Computed values

- ScNbCu4Ga2 [P4/mmm, #123]: LDA (VWN) density of states N(E) averaged over approximately E_F ± 0.2 eV 0.682 states/eV per atom
- Ta4W5 [C2/m, #12]: r2SCAN density of states N(E) averaged over approximately E_F ± 0.2 eV 0.590 states/eV per atom